First-principles data

Q: What does DFT-PBEsol give for the neutral phosphorus vacancy (5-fold site) in ordered InP0.5Sb0.5 (space group P-1) (36-atom cell)?
A: The density of states within about 0.4 eV of the Fermi level is 0.368 states/eV per atom.